According to DD-PBE0 on HSE06 geometries, a V_Si-Al_Si pair in Si (charge -1, spin 1, about D3d symmetry, nucleus: Si with 4 Si at 2.36 to 2.39 Å, 4.0 Å from the atom with the most spin, mean of 6 alike) (remark: the ground state is unsure; the isotropic part lacks core polarization) has an isotropic hyperfine interaction with the ²⁹Si nucleus of -3.12 MHz and a ²⁹Si anisotropic HFCC A_aniso (A∥ = A_iso + 2A_aniso) of -0.87 MHz.